First-principles data

1. Rh₄Sc₄Te₃S in P4̄3m, no. 215: r²SCAN+D3(BJ)-ATM E_f -1.19 eV/atom
2. BaSnWO6 in P312: LDA+U atomic volume 15.3 Å³/atom
3. Zn₃Au₂CuPd₆ in Cmmm, no. 65, at p = 5 GPa: PET-OMat-S (machine-learned potential) frequency of the lowest Γ-point optical mode (negative values denote imaginary frequencies) 68.59 1/cm
4. Pb₄ZrHf₃Y₄ in C2/m, no. 12: r²SCAN atomic volume 26.5 Å³/atom
5. C40 CrSi2 in P6222, +1.5% uniaxial strain along [11-20]: HSE calculated E_g^dir 1.579 eV, E_strain 3.258 meV atom⁻¹, applied uniaxial stress (σ > 0 for tension) 6.053 GPa; vs measured: unstrained CrSi2 (P6222): smallest direct gap 0.67 eV (optical absorption)
6. AlRu₃ in Fm3̄m, no. 225: TM D(E) averaged from about 0.2 eV below to about 0.2 eV above E_F 0.842 states/eV per atom, average Fermi velocity 2.414 10⁵ m/s, spin polarization near the Fermi level -14.66 %, maximum local spin moment 0.948 μB
7. HgCaO₂ in R3̄m, no. 166: PET-OMAD-S (machine-learned potential) atomic volume 17.0 Å³/atom
8. ZrPdGeSi in Pmn21: r²SCAN Debye temperature Θ_D from the average sound velocity 282.0 K